{"formula": "Cl6 Fe1 Ga1", "sg": "Cm", "xc": "r²SCAN+U+rVV10", "effective hole mass along the crystallographic c axis [m₀]": 3.3, "mh* (∥ b) [m₀]": 10}
{"formula": "Ni(NO3)2·2H2O", "sg": "P21/c", "xc": "r²SCAN+U+rVV10", "hole band mass in a direction inclined at 5° to [001] [m₀]": 1.7, "mh* (∥ b) [m₀]": 4.3, "effective mass of holes at 5° to the bc-plane normal [m₀]": 5.5}
{"formula": "BaGa4O7", "sg": "C2/c", "xc": "r2SCAN", "effective hole mass along the crystallographic c axis [m₀]": 0.84}
{"formula": "Ag1 F6 V1", "sg": "P4_2/mcm", "xc": "r2SCAN", "in-plane (ab) hole effective mass [m₀]": 3.6, "effective hole mass along the crystallographic c axis [m₀]": 4.6}
{"formula": "Cu1 S2 Sr1 Te1 Y1", "sg": "Cmcm", "xc": "r²SCAN+rVV10", "mh* along a [m₀]": 0.22, "effective hole mass along the crystallographic c axis [m₀]": 1.1}
{"formula": "BaCu2GeS4", "sg": "I-42m", "xc": "r2SCAN", "in-plane (ab) hole effective mass [m₀]": 0.97, "effective hole mass along the crystallographic c axis [m₀]": 0.93}
{"formula": "F6 Li1 Pu1", "sg": "R-3", "xc": "r2SCAN", "effective hole mass along the crystallographic c axis [m₀]": 33}
{"formula": "Ag1 Br6 Ca2 Tl1", "sg": "R3", "xc": "r²SCAN+rVV10", "in-plane (ab) hole effective mass [m₀]": 4.5, "effective hole mass along the crystallographic c axis [m₀]": 3.8}